Simulation summary

Q: What does r²SCAN give for LiNbPtZn (space group F-43m)?
A: The conduction-band effective mass is 0.23 m₀.

Task: estimate the GGA-PBEsol result for NaLiMgCl4 (space group P2/m, No. 10).
Answer: conduction-band effective mass 0.41 m₀

Q: What does LDA give for SnGeSi8 (space group Cm, No. 8)?
A: The conduction-band effective mass is 0.25 m₀.

Task: estimate the rVV10 result for PbMn2I6 (space group C2/m, No. 12).
Answer: conduction-band effective mass 1.60 m₀

Task: estimate the HSE result for CsRb2BiF6 (space group R3, No. 146).
Answer: conduction-band effective mass 1.29 m₀

Task: estimate the GGA-PBEsol result for NaIn3P2S2 (space group P-4m2).
Answer: conduction-band effective mass 0.12 m₀

Q: What does r2SCAN+rVV10 give for FrAgS (space group Cmcm, No. 63)?
A: The conduction-band effective mass is 0.45 m₀.

Task: estimate the r²SCAN result for Sc2AlN3 (space group C2/m, No. 12).
Answer: conduction-band effective mass 0.34 m₀

Q: What does LDA give for Zn2SiO4 (space group I-42m, No. 121)?
A: The conduction-band effective mass is 0.36 m₀.

Q: What does r²SCAN give for Sr5MgSeS5 (space group Cm) (remark: doubtful)?
A: The conduction-band effective mass is 0.44 m₀.

Q: What does PBEsol+U give for AgCr2BiCl8 (space group I422) (remark: not the ground state)?
A: The conduction-band effective mass is 1.60 m₀.

Q: What does MVS give for K2LuInO4 (space group P2/m, No. 10)?
A: The conduction-band effective mass is 0.36 m₀.

Q: What does r²SCAN give for Sn2HfSiO8 (space group Cmmm, No. 65)?
A: The conduction-band effective mass is 0.32 m₀.

Task: estimate the r2SCAN+D3(BJ)-ATM result for MgGa2SnN4 (space group I-42m).
Answer: conduction-band effective mass 0.16 m₀

Task: estimate the LDA result for ScIn2AlN4 (space group C2/m).
Answer: conduction-band effective mass 0.21 m₀

Q: What does SCAN give for K2Na2GeO4 (space group C2/m)?
A: The conduction-band effective mass is 0.36 m₀.